| Compound | Case | Method | Quadrupolar coupling constant CQ of ¹¹⁵In [MHz] | net unpaired spin inside the atomic Voronoi polyhedron [electrons] |
|---|---|---|---|---|
| monoclinic Ga2O3 | (In_Ga–V_Ga) defect complex, charge -1, spin 1, on the Ga site with 4 O at a mean 1.84 Å and the Ga site with 6 O at a mean 2.00 Å, about Cs symmetry, nucleus: In with 6 O at 2.08 to 2.23 Å, part of the defect, 3.51 Å from the atom with the most spin | DD-PBE0 on HSE06 geometries | 135 | 0.000 |